Calculated properties

## AlFe$_2$Si (aluminum iron silicide) [Fm$\bar{3}$m, No. 225]
PBE results
remark: doubtful: it includes the strain energy of another functional's geometry
formation energy per atom: -0.38 eV atom⁻¹

## ScInO$_3$ (scandium indium oxide) [R$\bar{3}$, No. 148]
SevenNet-l3i5 (machine-learned potential) results
average volume per atom: 12.6 Å³ per atom

## (110)-oriented gold surface [Fm$\bar{3}$m, No. 225], thickness t = 11.4 Å
LDA results
γ$_{surf}$: 1.45 J/m^2
lab value: Au (Fm-3m): mean surface energy 1.35 J/m²

## Cd2SnS3 [P21/m]
r2SCAN results
formation energy per atom: -0.61 eV atom⁻¹

## OsRuAl4 [C2/m], (100) surface, 12.5 Å film
MS2 results
work function Φ: 3.03 eV

## Sc$_2$AlN$_3$ (scandium aluminum nitride) [Immm, No. 71], (001)-oriented surface, thickness t = 13.9 Å
PBE results
γ$_{surf}$: 2.57 J/m^2

## TaWS3Se [P3m1], Nb substituting for Ta, 11.1% Nb
PBE results
remark: doubtful: the cells may differ in a second way, such as a distortion that only some of them made, so their differences needn't come from the stated change
near-Fermi-level density of states (DOS, window half-width ≈ 0.4 eV): 0.321 states/eV per atom

## GeSi$_2$N$_4$ [R3m, No. 160], neutral antisite Si on the Ge sublattice ($\mathrm{Si_{Ge}}$) (6-fold site), 28-atom supercell, referenced to the pure elements
PBE results
formation energy E$_f$: -2.79 eV

## MoSSe, V substituting for Mo in a sheet, 1 in 12
PBE results
remark: doubtful
E$_{vac}$ − E$_{CBM}$: 5.17 eV

## (110)-oriented β-silicon carbide surface, 4.6 Å slab, dangling bonds saturated with H
PBE results
remark: doubtful: it includes the strain energy of another functional's geometry
surface energy γ relative to the bulk crystal and gas-phase H$_2$: -0.160 J/m^2

## (001)-oriented Ruddlesden-Popper Sr$_2$MnO$_4$ surface, thickness t = 18.8 Å
AM05 results
remark: not the ground state
magnetization M: 0.43 μB per atom

## Pd, (10-10) film, about 9 Å thick, with Ru for the outermost Pd
PBE results
work function Φ: 5.33 eV